Simulation summary

PBEsol run on ordered In0.5Al0.5Te (No. 122) (remark: without LO-TO splitting) finished: highest optical phonon frequency at Γ = 326 1/cm
r2SCAN+D3(BJ) run on V3Se2Te4 (No. 156) finished: DOS within ~0.2 eV of E_F = 0.213 states/eV per atom, spin polarization P close to the Fermi level = 41.43 %, max. atomic spin moment m_s = 1.309 μ_B
HSE06 run on BeMnO2 (No. 122) (remark: not the ground state) finished: calculated energy gap = 2.91 eV
B3LYP run on tetragonal WO3 (No. 130), uniaxial strain ∥ [100]: +3.6% finished: calculated energy gap = 1.98 eV [lab value: WO3 (P21/c): band gap = 2.8 eV (n-type)]